DFT results

- SnY5Te4 (I4/m), neutral interstitial Sn (Sn_i), 30-atom cell, from the pure elements: DFT (r2SCAN) defect formation enthalpy ΔHf 3.47 eV
- Al6AsSb5 (Cm), neutral missing Al atom (v_Al) (site 1 of 6), 48-atom cell, from the pure elements: DFT (PBEsol) (remark: doubtful: it relaxed to a cell whose proportions differ from the given one's by over 8%) defect formation enthalpy ΔHf 2.33 eV
- Ga4Au3IrLa2 (P-4m2), neutral missing Au atom (v_Au) (5-fold site), 30-atom cell, from the pure elements: DFT (r2SCAN) defect formation enthalpy ΔHf 1.90 eV
- WMo3Ru12 (P-6m2), neutral W-on-Ru antisite (next to 2 Mo, 8 Ru and 2 W), 48-atom cell, from the pure elements: PET-OMat-S (machine-learned potential) defect formation enthalpy ΔHf 0.51 eV
- Cd2UO5 (C2/c), neutral missing O atom (v_O) (site 3 of 3), 32-atom cell, from the pure elements: DFT (PBEsol) defect formation enthalpy ΔHf 3.21 eV
- AlNb4GeC2 (P-6m2), neutral Ar interstitial (Ar_i), 32-atom cell, from the pure elements: PET-MAD-S 1.6 (machine-learned potential) defect formation enthalpy ΔHf 7.98 eV
- Nb2TiZr3N6 (P1), neutral O interstitial (O_i), 24-atom cell, from the pure elements: DFT (PBEsol) defect formation enthalpy ΔHf 0.37 eV
- SnPt3S3Se5 (Pm), neutral Pt vacancy (next to 1 S and 5 Se), 24-atom cell, from the pure elements: HSE06+D3(BJ) (remark: doubtful: it includes the strain energy of another functional's geometry) defect formation enthalpy ΔHf 4.08 eV
- Sc4AuGa3 (P4/mmm), neutral Au-on-Ga antisite (site 1 of 2), 32-atom cell, from the pure elements: hybrid DFT (HSE06) (remark: doubtful: it includes the strain energy of another functional's geometry) defect formation enthalpy ΔHf -0.64 eV
- Bi3TeS2 (P-3m1), neutral missing Bi atom (v_Bi) (next to 6 S), 48-atom cell, from the pure elements: SevenNet-0+D3(BJ) (machine-learned potential) defect formation enthalpy ΔHf 1.95 eV
- In7PAs4Sb2 (R3m), neutral In vacancy (site 7 of 7), 42-atom cell, from the pure elements: SevenNet-0+D3(BJ) (machine-learned potential) defect formation enthalpy ΔHf 2.42 eV
- Sn2Ge11Si3 (Pm), neutral Si antisite on the Ge site (Si_Ge) (site 5 of 11), 32-atom cell, from the pure elements: r²SCAN+SOC (remark: doubtful: it includes the strain energy of another functional's geometry) defect formation enthalpy ΔHf 0.15 eV
- Nb4IrPd3Si4 (Pm), neutral C interstitial, 24-atom cell, from the pure elements: r²SCAN+SOC (remark: doubtful: it includes the strain energy of another functional's geometry) defect formation enthalpy ΔHf 2.02 eV
- Be3CdZn3S7 (R3m), neutral Zn-on-Be antisite (site 1 of 3), 42-atom cell, from the pure elements: SevenNet-l3i5 (machine-learned potential) defect formation enthalpy ΔHf 0.24 eV
- Y2IrNiB2N2 (P-4m2), neutral B-on-Ni antisite, 32-atom cell, from the pure elements: DFT (PBEsol) defect formation enthalpy ΔHf 1.97 eV
- AlIn6P6Sb (R3m), neutral Al antisite on the P site (Al_P) (site 5 of 6), 42-atom cell, from the pure elements: DFT (r2SCAN) (remark: doubtful) defect formation enthalpy ΔHf 2.68 eV